Task: estimate the r²SCAN+rVV10 result for Cu(001) on ZrO2(110) (polar orthorhombic hafnia structure) (remark: this method failed a lab check: a work of adhesion's change between two substrates).
Answer: work of interfacial separation per unit area 1.51 J/m², work of adhesion (lesser of the work of separation and twice the metal surface energy) 1.51 J/m² and equilibrium contact angle 105 degrees
Measurements on Cu on ZrO2 find a work of adhesion of 0.65 J/m² (liquid metal).

Task: estimate the r²SCAN+rVV10 result for NbIr<sub>3</sub>(100) on Pt<sub>2</sub>Si(100), coincidence cell 2.
Answer: interface separation energy 4.49 J/m², smallest cross-interface atomic separation 2.36 Å and work function difference (film minus the substrate) -0.303 eV

Q: What does r²SCAN+rVV10 give for Na<sub>3</sub>As(0001) on MoSe<sub>2</sub>(0001)?
A: The interface separation energy is 0.397 J/m², the smallest cross-interface atomic separation is 2.96 Å and the interface dipole barrier is -1.55 eV.

Task: estimate the r²SCAN+rVV10 result for Si<sub>3</sub>Ge(210) [diamond structure (310)] on Ge(100), coincidence cell 4.
Answer: interface separation energy 1.80 J/m², smallest cross-interface atomic separation 2.38 Å and interface dipole barrier 0.241 eV

Q: What does r²SCAN+rVV10 give for SrCaSi(100) on ScAlO<sub>3</sub>(110)?
A: The interface separation energy is 1.76 J/m², the smallest cross-interface atomic separation is 2.18 Å and the interface dipole barrier is -1.33 eV.

Q: What does r²SCAN+rVV10 give for BaF<sub>2</sub>(111) on MgSe(100)?
A: The interface separation energy is 0.785 J/m², the smallest cross-interface atomic separation is 1.94 Å and the interface dipole barrier is -1.47 eV.

Q: What does r²SCAN+rVV10 give for MoP(10-10) on Ta(110)?
A: The interface separation energy is 4.84 J/m², the smallest cross-interface atomic separation is 2.38 Å and the work function difference (film minus the substrate) is 0.451 eV.

Task: estimate the r²SCAN+rVV10 result for In(110) on SiC(110) [F-43m] (remark: this method failed a lab check: work of separation).
Answer: interface separation energy 1.86 J/m²

Task: estimate the r²SCAN+rVV10 result for MgGeAs<sub>2</sub>(110) on CuInSe<sub>2</sub>(110).
Answer: interface separation energy 1.30 J/m², smallest cross-interface atomic separation 2.35 Å and interface dipole barrier -0.136 eV

Q: What does r²SCAN+rVV10 give for I4/mmm MoSi2(101) on P6/mmm TaB2(10-11)?
A: The interface separation energy is 3.73 J/m², the smallest cross-interface atomic separation is 2.04 Å and the work function difference (film minus the substrate) is 0.605 eV.

Task: estimate the r²SCAN+rVV10 result for Pnma Bi2S3(100) on I41/amd Mg2NF(101).
Answer: interface separation energy 0.513 J/m², smallest cross-interface atomic separation 2.64 Å and interface dipole barrier 0.452 eV

Q: What does r²SCAN+rVV10 give for NiSb(10-10) on Nb<sub>2</sub>AlC(0001)?
A: The interface separation energy is 3.07 J/m², the smallest cross-interface atomic separation is 2.55 Å and the work function difference (film minus the substrate) is -0.0598 eV.

Task: estimate the r²SCAN+rVV10 result for Pt(111) on Bi<sub>2</sub>Te<sub>2</sub>S(0001) (remark: this method failed a lab check: work of separation).
Answer: interface separation energy 1.38 J/m²

Task: estimate the r²SCAN+rVV10 result for Hf<sub>2</sub>S(0001) on Ca(111), coincidence cell 2.
Answer: interface separation energy 2.81 J/m², smallest cross-interface atomic separation 2.60 Å and work function difference (film minus the substrate) 2.87 eV

Q: What does r²SCAN+rVV10 give for rock salt-structured NaF(110) covered by Ru(0001) (remark: this method failed a lab check: a work of adhesion's change between two substrates)?
A: The work of interfacial separation per unit area is 0.600 J/m², the work of adhesion (lesser of the work of separation and twice the metal surface energy) is 0.604 J/m² and the equilibrium contact angle is 144 degrees.

Task: estimate the r²SCAN+rVV10 result for YSi(010) on HoTl(110), coincidence cell 3.
Answer: interface separation energy 1.71 J/m², smallest cross-interface atomic separation 3.06 Å and work function difference (film minus the substrate) -1.31 eV

Task: estimate the r²SCAN+rVV10 result for LiC(011) on hexagonal BN(0001), coincidence cell 2.
Answer: interface separation energy 0.280 J/m², smallest cross-interface atomic separation 2.81 Å and interface dipole barrier 0.217 eV

Task: estimate the r²SCAN+rVV10 result for ZnSe(100) on ThOTe(001), coincidence cell 2.
Answer: interface separation energy 0.520 J/m², smallest cross-interface atomic separation 2.88 Å and interface dipole barrier 0.345 eV

Q: What does r²SCAN+rVV10 give for ScPt(110) on Cu(111)?
A: The interface separation energy is 2.83 J/m², the smallest cross-interface atomic separation is 2.49 Å and the work function difference (film minus the substrate) is -1.23 eV.

Task: estimate the r²SCAN+rVV10 result for Ca<sub>2</sub>ZnN<sub>2</sub>(001) on MgS(100).
Answer: interface separation energy 1.45 J/m², smallest cross-interface atomic separation 2.35 Å and interface dipole barrier -3.14 eV

Task: estimate the r²SCAN+rVV10 result for Sn(100) on SrHfO<sub>3</sub>(001) (remark: this method failed a lab check: work of separation).
Answer: interface separation energy 0.867 J/m²

Q: What does r²SCAN+rVV10 give for NaScO<sub>2</sub>(10-14) on Si(110)?
A: The interface separation energy is 0.910 J/m², the smallest cross-interface atomic separation is 1.72 Å and the interface dipole barrier is -2.81 eV.

Q: What does r²SCAN+rVV10 give for TiN(100) on MgB<sub>2</sub>(10-11)?
A: The interface separation energy is 1.72 J/m², the smallest cross-interface atomic separation is 1.56 Å and the work function difference (film minus the substrate) is -0.731 eV.

Task: estimate the r²SCAN+rVV10 result for LaGaO<sub>3</sub>(001) on SrTiO<sub>3</sub>(110), coincidence cell 2.
Answer: interface separation energy 3.07 J/m², smallest cross-interface atomic separation 1.92 Å and interface dipole barrier 0.302 eV

Q: What does r²SCAN+rVV10 give for HfSi(210) on Al(100)?
A: The interface separation energy is 2.21 J/m², the smallest cross-interface atomic separation is 2.42 Å and the work function difference (film minus the substrate) is -0.175 eV.

Q: What does r²SCAN+rVV10 give for Ru<sub>2</sub>B<sub>3</sub>(10-12) on ScAlN<sub>2</sub>(010) [wurtzite (10-10)] (remark: this method failed a lab check: work of separation)?
A: The interface separation energy is 2.86 J/m².

Task: estimate the r²SCAN+rVV10 result for Hf<sub>3</sub>Si<sub>2</sub>(100) on tetragonal ZrO<sub>2</sub>(001) (remark: this method failed a lab check: work of separation).
Answer: interface separation energy 2.19 J/m²

Q: What does r²SCAN+rVV10 give for PdAs<sub>2</sub>(100) on ZnGa<sub>2</sub>Te<sub>4</sub>(100) (remark: this method failed a lab check: work of separation)?
A: The interface separation energy is 0.669 J/m².

Task: estimate the r²SCAN+rVV10 result for MgF<sub>2</sub>(110) on BaSnO<sub>3</sub>(110), coincidence cell 3.
Answer: interface separation energy 1.07 J/m², smallest cross-interface atomic separation 1.96 Å and interface dipole barrier 1.88 eV

Q: What does r²SCAN+rVV10 give for RuO<sub>2</sub>(110) on Ge<sub>2</sub>Sb<sub>2</sub>Te<sub>5</sub>(0001) (remark: this method failed a lab check: work of separation)?
A: The interface separation energy is 0.492 J/m².

Q: What does r²SCAN+rVV10 give for NiSi(001) on Ni<sub>3</sub>Ge(100)?
A: The interface separation energy is 4.63 J/m², the smallest cross-interface atomic separation is 2.14 Å and the work function difference (film minus the substrate) is -0.336 eV.

Q: What does r²SCAN+rVV10 give for Pbcm PbO(100) on Fm-3m Ba2MgWO6(111)?
A: The interface separation energy is 0.728 J/m², the smallest cross-interface atomic separation is 2.00 Å and the interface dipole barrier is 0.937 eV.